DFT results

| Formula | Case | Functional | Cu-H Mayer bond order (extra bond between the reactants) | sum of Hirshfeld charges on the atoms of the first reactant [e] |
|---|---|---|---|---|
| reactant complex of the gas-phase ligand exchange Cu(iPr-amd) + Al(CH3)2Cl → CuCl + Al(iPr-amd)(CH3)2 | singlet; iPr-amd: N,N'-diisopropylacetamidinate | ωB97X-D3(BJ) | 0.15 | 0.30 |